Calculated properties

Calculations on the recoil ejection of F from the surface of Si(111), with one H on each top Si atom, then modified (H replaced by F: 5.2 per nm²) (kick along the outward normal to the F atom, which has 1 F-Si bond to the surface and is outermost, 1.15 nm² cell at 0 K) with r²SCAN+rVV10 on r²SCAN geometries (remark: the same calculation in r2SCAN missed its lab check on differences between elements' cohesive energies) yield a frozen-atom removal energy (to take neutral F far away with every atom frozen) of 5.81 eV.